With GGA-PBEsol, we obtain for O diffusion along the coincidence interface of Ir(111) with Ta-terminated WC-type TaN(0001) (matched at 16:13 surface cells, rotated by 13.9°, TaN strained by 2.7% and 2.7%) (remark: the same calculation in r2SCAN missed its lab check; an idealized interface) a substitutional O energy relative to the most stable O site there of 1.44 eV and an energy difference between interstitial O and the most stable state of O there of 0.00 eV.
Calculations on O diffusion along the Σ5 (210)[001] symmetric tilt grain boundary in fcc Ag with GGA-PBEsol (remark: the same calculation in r2SCAN missed its lab check) yield a substitutional O energy relative to the most stable O site there of 0.07 eV and an energy difference between interstitial O and the most stable state of O there of 0.00 eV.